| crystal | space group | system | theory | remark | result |
|---|---|---|---|---|---|
| stannite Zn2CuGaSe4 | I-42m | - | HSE06 | - | theoretical band gap 1.78 eV |
| AlAgClBr3 | P1, No. 1 | - | PBEsol | - | atomic volume 30.8 Å^3/atom |
| LiCu2TaSe2S2 | P2 | - | GW (G0W0@r2SCAN) | - | theoretical band gap 2.76 eV |
| Cu3Au | Pmmm, No. 47 | (110)-oriented surface, film 4.3 angstroms in thickness | EAM (force field) | - | γ_surf 1.34 J/m^2 |
| Sn3Sb2Se6 | P-31m | (10-11) surface, 9.3 Å film | HSE06 | doubtful: this k-mesh is coarse for a metal | ionization potential (IP) 4.27 eV |
| Bi2In2SSeTe4 | Cm, No. 8 | - | rVV10 | - | ΔEf -0.28 eV per atom |
| Co5Ru4NbTa2 | Pm, No. 6 | neutral V_Ru center (next to 6 Co, 1 Nb, 2 Ru and 3 Ta), 24-atom host supercell | MVS | - | average DOS within approximately ±0.4 eV of the Fermi level 1.161 states/eV per atom |
| RuCuBr6 | C2/m, No. 12 | - | HSE06+D3(BJ) | - | largest atomic spin magnetic moment 1.433 Bohr magnetons |
| Al2NiCo7Sc2 | P2_1, No. 4 | middle impurity pair | PET-OMat-S (machine-learned potential) | - | pair interaction energy (negative = attractive) 0.010 eV |
| Al6SbPAs4 | Cm | - | LDA | doubtful | me* 0.32 m_0 |
| BiGa3 | P6_3/mmc, No. 194 | (10-10)-oriented surface, film 17.1 angstroms in thickness | r²SCAN | - | WF 4.09 eV |
| TiWB2 | Pmc21 | neutral B interstitial, 32-atom cell, from the pure elements | r²SCAN | - | E_f 3.85 eV |
| GaMg3 | P-6m2, No. 187 | (11-20)-oriented surface, film 6.4 angstroms in thickness | MACE-MPA-0 (machine-learned potential) | - | γ_surf 0.66 J/m^2 |
| InGa7P2As6 | P1 | neutral As vacancy (site 1 of 6), 32-atom cell | mTASK | - | theoretical largest gap near EF 0.242 eV; theoretical electronic gap between occupied and empty levels 0.000 eV |
| Ag2BeGeSe4 | I-4, No. 82 | Cl_Se center, 1-in-16 replacement | r²SCAN | - | ΔE_sub -0.05 eV |
| Pb4SSe2Te | P2/m, No. 10 | neutral Pb_Te center, 32-atom cell, chemical potentials of the pure elements | r²SCAN | - | E_f 2.62 eV |
| Pd6YSb | P4/mmm, No. 123 | - | LDA (VWN) | - | average DOS within approximately ±0.4 eV of the Fermi level 0.454 states/eV per atom |
| Sn4CdTe5 | I4/mmm, No. 139 | (110)-oriented surface, film 9.4 angstroms in thickness | PET-OMat-S (machine-learned potential) | - | γ_surf 0.16 J/m^2 |
| PtNbB | Cmcm, No. 63 | Ga_B center, 1-in-10 replacement | PET-OMat-S (machine-learned potential) | - | ΔE_sub 2.07 eV |
| Co4FeCuSe8 | I-4m2, No. 119 | neutral V_Se center (next to 3 Co and 1 Cu), 28-atom host supercell | r²SCAN | not the ground state | average DOS within approximately ±0.4 eV of the Fermi level 0.395 states/eV per atom; largest atomic spin magnetic moment 3.194 Bohr magnetons |
| Pd3C | P6_322, No. 182 | - | r²SCAN | - | C33 266.5 GPa; C44 69.87 GPa; VRH Poisson's ratio 0.363; longitudinal sound velocity vl (polycrystalline) 5.090 km/s; S-wave velocity of the polycrystalline material 2.362 km/s; Debye temperature (elastic) 335.6 K |
| Y2CoPtC | P4/mmm | Ni substituting for Co, 1 in 6 | HSE06 | - | average DOS within approximately ±0.4 eV of the Fermi level 0.357 states/eV per atom |
| Hf3Ge2 | P4/mbm | Ni substituting for Hf (4-fold site), 1 in 18 | AM05 | - | average DOS within approximately ±0.4 eV of the Fermi level 0.661 states/eV per atom |
| In3PAs2 | P-3m1, No. 164 | - | HSE06 | doubtful | average DOS within approximately ±0.2 eV of the Fermi level 0.416 states/eV per atom |
| ordered Ta0.5Nb0.5C | R3m, No. 160 | (11-20)-oriented surface, film 4.6 angstroms in thickness | r2SCAN+SOC | - | average DOS within approximately ±0.2 eV of the Fermi level 0.478 states/eV per atom |
| SnPd | P6_3/mmc, No. 194 | (10-10)-oriented surface, film 14.1 angstroms in thickness | HISS | - | WF 4.28 eV |
| MoTaN | P4/nmm, No. 129 | Nb_Ta center, 1-in-8 replacement | HSE06 | - | average DOS within approximately ±0.4 eV of the Fermi level 0.216 states/eV per atom |
| ThCr2Si2-type Rh2SrAs2 | - | Sb_As center, 1-in-10 replacement | WC | - | average DOS within approximately ±0.4 eV of the Fermi level 0.713 states/eV per atom |
| TiZrAs | I4/mmm, No. 139 | - | HISS | - | theoretical band gap 0.00 eV |
| Mo3W2V3 | Immm, No. 71 | (010)-oriented surface, film 10.9 angstroms in thickness | PBEsol | - | average DOS within approximately ±0.2 eV of the Fermi level 0.731 states/eV per atom |
| GaAgPtMg | F-43m, No. 216 | (110)-oriented surface, film 4.5 angstroms in thickness | r²SCAN | - | γ_surf 0.88 J/m^2 |
| Zr2Ti2Te3Se4S | Pm | - | r2SCAN+rVV10 | doubtful: it includes the strain energy of another functional's geometry | ΔEf -1.26 eV per atom |